r²SCAN+U predicts that Ba4Cu3O6Se in Im-3m, No. 229 has a magnetization M of 0.00 μB per atom.
HSE06 hybrid DFT predicts that YbCu7Mn4AlGe3Se16 in P1 has a theoretical energy band gap of 1.40 eV.
r2SCAN meta-GGA gives phenacite-type Li2WO4 a magnetization M of 0.00 μB per atom.
r2SCAN meta-GGA predicts that calcium rhenium oxide (Ca2Re2O7) in Cmc21, No. 36 has a mass per unit volume of 6.86 g/cc, a formation energy with respect to competing phases of 27 meV per atom and a cohesive energy of 5.89 eV atom⁻¹.